Simulation summary

With DD-r2SCANH with spin-orbit coupling, we obtain for monoclinic LiLa(CN2)2 (space group P21/m) a calculated VBM–CBM gap of 5.20 eV.